First-principles data

* ZnBeO2 (Pna21): r2SCAN, from the elastic constants longitudinal sound speed of a polycrystal 7.83 km/s, shear sound speed of a polycrystal 4.23 km/s, Debye temperature from the elastic constants 675 K
* Li4CrSbO6 (C2): r2SCAN+U, from the elastic constants longitudinal sound speed of a polycrystal 6.76 km/s, shear sound speed of a polycrystal 3.99 km/s, Debye temperature from the elastic constants 615 K